DFT (r2SCAN) gives melt-quenched amorphous CuMo (atomic ratio Cu:Mo = 50:50) (remark: a learned potential made the glass) a density (d) of 9.500 g cm⁻³, a mean coordination number ⟨r⟩ of 12.5, a mean bond distance of 2.717 Å and a formation energy E_f of 0.296 eV atom⁻¹.
r2SCAN with HSE06's shift predicts that glassy SiYCaOx (Si:Y:Ca = 55:36:9) (remark: a learned potential made the glass) has a calculated Eg (Tauc) of 6.42 eV and an index of refraction at 633 nm of 1.702.
r2SCAN+rVV10 gives amorphous Si64Zn24P12 oxide (remark: a learned potential made the glass) a density (d) of 2.771 g cm⁻³, a Young's modulus E of 63.1 GPa, a mean cation coordination number of 3.98, a mean bond distance of 1.690 Å and a formation energy E_f of -2.64 eV atom⁻¹.
r2SCAN+rVV10 predicts that amorphous Zr36Hf26La26Mg12 oxide (remark: a learned potential made the glass) has a density (d) of 6.566 g cm⁻³, a Young's modulus E of 119 GPa, a mean cation coordination number of 6.34, a mean bond distance of 2.216 Å and a formation energy E_f of -3.65 eV atom⁻¹.
DFT (r2SCAN) predicts that glassy AlSiBaOx (Al:Si:Ba = 58:35:7) (remark: a learned potential made the glass) has a static dielectric constant ε0 of 7.01.
r2SCAN+rVV10 predicts that amorphous In71Mg29 oxide (remark: a learned potential made the glass) has a density (d) of 6.040 g cm⁻³, a Young's modulus E of 117 GPa, a mean cation coordination number of 5.34, a mean bond distance of 2.123 Å and a formation energy E_f of -2.04 eV atom⁻¹.
r2SCAN+rVV10 gives glassy TaBaTiNbOx (Ta:Ba:Ti:Nb = 52:19:17:12) (remark: a learned potential made the glass) a density (d) of 6.337 g cm⁻³, a Young's modulus E of 78.6 GPa, a mean cation coordination number of 6.24, a mean bond distance of 2.199 Å and a formation energy E_f of -3.14 eV atom⁻¹.
a learned potential predicts that glassy Ge–Sb–Te–S (31 at.% Ge, 17 at.% Sb, 45.2 at.% Te and 6.8 at.% S) has a mass per unit volume of 5.469 g cm⁻³, an atomic density of 31.94 atoms/nm³ and an average coordination of 3.06.
r2SCAN with HSE06's shift predicts that glassy HfYOx (Hf:Y = 54:46) (remark: a learned potential made the glass) has a calculated Eg (Tauc) of 5.47 eV and an index of refraction at 633 nm of 2.041.
r2SCAN+rVV10 gives glassy gallium indium zinc oxide (Ga₀.₃₉In₀.₃₉Zn₀.₂₂O₁.₃₉) (remark: a learned potential made the glass) a density (d) of 5.984 g cm⁻³, a Young's modulus E of 104 GPa, a mean cation coordination number of 4.87, a mean bond distance of 2.025 Å and a formation energy E_f of -1.83 eV atom⁻¹.
r2SCAN+rVV10 predicts that glassy NbTeOx (Nb:Te = 50:50) (remark: a learned potential made the glass) has a density (d) of 4.881 g cm⁻³, a Young's modulus E of 53.5 GPa, a mean cation coordination number of 4.79, a mean bond distance of 1.955 Å and a formation energy E_f of -2.04 eV atom⁻¹.
DFT (r2SCAN) predicts that glassy Ge–Sb–Se (29 at.% Ge, 5 at.% Sb and 66 at.% Se) (remark: a learned potential made the glass) has a static dielectric constant ε0 of 9.99.